monoclinic NaVO2F2 (P21) by r²SCAN => mean Bader basin volume (Na) 8.2 Å³, mean Bader basin volume (V) 6.5 Å³, mean Bader basin volume (O) 15.7 Å³, mean Bader basin volume (F) 14.8 Å³
Mg2Ag3 (I4/mmm) by r²SCAN => width of hyperbolic range 0.00 eV, mean interband ε2 from 800 to 2500 nm 22
tetragonal Ta2Nb2Tc (I4/mmm) by r²SCAN => interband ε2 (0.5 eV) 71, interband ε2 (0.75 eV) 49, interband ε2 (1 eV) 28, interband ε2 (1.25 eV) 21, interband ε2 (1.5 eV) 26, interband ε2 (2 eV) 24
HfNbMn4 (F-43m) by r²SCAN (remark: metallic, and in good metals electrons carry most of the heat) => bulk over shear modulus 1.01, longitudinal sound speed 4.86 km/s, transverse sound speed 3.18 km/s, mean sound speed 3.48 km/s, Debye temperature 416 K, minimum lattice thermal conductivity 1.0 W/(m K)
orthorhombic C2H2Cl2Cu2N3 (Pnna) by r²SCAN+rVV10 => site moments (Cl) 0.08 μB
NpS2Br2 (C2/m) by r²SCAN+rVV10 => mean Bader charge (Np) 2.03 e, mean Bader charge (S) -0.42 e, mean Bader charge (Br) -0.59 e
hexagonal LaY2Mg6 (P6/mmm) by r²SCAN => mean Bader charge (La) 0.42 e, mean Bader charge (Y) 0.82 e
Mg2Ru7O18 (P-1), 99Ru Mössbauer spectrum by r²SCAN => mean isomer shift against Ru metal -0.09 mm/s